Computed values

gaseous Nb(NMe2)3⁺, doublet, cation of: tris(dimethylamido)niobium / ωB97X-D3(BJ) / niobium–nitrogen distance (centre to ligand): 1.917 angstrom / ∠N–Nb–N: 119 °
α-quartz SiO2 in P3221, Au on Si's site, charge -2, spin 1/2, about C1 symmetry, nucleus: O with 2 Si at 1.59 to 1.64 Å, 4.73 Å from the atom with the most spin / DD-PBE0 on HSE06 geometries / ¹⁷O Fermi contact term: -5.88 MHz / b(¹⁷O) in A∥ = a + 2b: -0.82 MHz / ¹⁷O nuclear quadrupole coupling e²Qq/h: -5.39 MHz / N↑ − N↓ in the atom's Voronoi cell: 0.005 electrons
gas-phase oxidative addition RhCp + SiH2Cl2 → RhH(SiHCl2)Cp / r²SCAN-D4//ωB97X-D3(BJ) (remark: the same calculation in ωB97M-V missed its lab check on transition metals' reaction enthalpies) / reaction enthalpy ΔH_r (298 K): -252.3 kJ mol⁻¹
Ru in P63/mmc, W on Ru's site at the prismatic ⟨a⟩ edge dislocation, Burgers vector 1/3⟨11-20⟩, line along [0001], glide plane (1-100), one defect per 8.5 Å of line / r²SCAN on PBEsol geometries (remark: this method missed its lab check in other metals) / defect–dislocation binding energy, positive for attraction: 0.45 eV
reaction RhH(PF3)3(a) → Rh(PF3)3(a) + H(a) on RhSi(011) in the MnP structure with Si termination (axes b < a < c) / rev-vdW-DF2 (remark: this method missed its lab check) / reaction barrier measured from the adsorbed reactant: 0.02 eV
decomposition of the PH adsorbate to H and P adatoms on rhodium (111) / harmonic transition-state theory on optB88-vdW//rev-vdW-DF2 (remark: the same calculation in rev-vdW-DF2 missed its lab check on barriers; the saddle is mainly another motion than the bond's breaking) / log10(k_1/s⁻¹), forward step, T = 200 °C: 10.1 / log10(k_1/s⁻¹), forward step, T = 300 °C: 10.6 / log10(k_1/s⁻¹), forward step, T = 400 °C: 11.0 / log10 of the reverse rate constant in s⁻¹ at 300 °C, per site at unit coverages: 5.4
oxygen interstitial (O_i) in amorphous In-Ga oxide with In:Ga = 1:1, at a site where it rests at charge 0 as a peroxide ion, with O bonded to Ga at 1.92 Å, In at 2.27 Å, and O bonded to Ga at 1.91 Å, Ga at 2.05 Å, Fermi level at the conduction band minimum, against ½O2 / HSE06 hybrid DFT (remark: a learned potential made the glass; not checked against measurements, and a related check on crystals missed; one site in one model) / E_f (q = 0): 0.88 eV / E_f (q = -2): -0.43 eV
(-111)-oriented monoclinic ZrO2 after surface hydroxylation (4.5 × 10¹⁴ OH/cm² in bridging sites), C atom (in C4H12NSi; bonded to 2 H, N and C; one of 2 alike) of the adsorbed product of the step O-H* + SiH2(NEt2)2 → O-SiH2(NEt2)* + HNEt2, adsorption density 0.75 nm⁻² / r²SCAN ΔSCF on r²SCAN+rVV10 geometries (remark: not checked against measurements; the product may have lower forms) / core-level C 1s binding-energy shift (relative to C bonded to 2 H, N and C in gaseous SiH2(NEt2)2): -0.49 eV / initial-state part of the C 1s shift (relative to C bonded to 2 H, N and C in gaseous SiH2(NEt2)2): 0.52 eV / final-state (screening) part of the C 1s shift (relative to C bonded to 2 H, N and C in gaseous SiH2(NEt2)2): -1.01 eV